DFT results

compound & symmetry & theory & result \\
\hline
KNaBi$_{2}$Ti$_{4}$O$_{12}$ & No. 38 & DFT (r2SCAN) & NN Ti–O separation 1.73 Å; NN Bi–O separation 2.23 Å; NN Na–O separation 2.43 Å; NN K–O separation 2.67 Å \\
CoPdBr4 & C2/c & r2SCAN+U+rVV10 & NN Pd–Br separation 2.44 Å; NN Co–Br separation 2.51 Å \\
Pb2SiO4 & C2/c & DFT (r2SCAN) & NN Si–O separation 1.62 Å; NN Pb–O separation 2.20 Å \\
HgAuBr4 & C2/c & r2SCAN+rVV10 & NN Au–Br separation 2.56 Å; NN Hg–Br separation 2.67 Å \\